DFT results

According to DFT-r2SCAN, LiH2PO3 (Pna21) has a wavenumber of the most intense infrared band of 2646 cm-1, an integrated molar absorption coefficient of the strongest IR band of 1918 km/mol, a sum of infrared (IR) band intensities of 6206 km/mol and a largest ωLO among the polar modes of 2757 cm-1.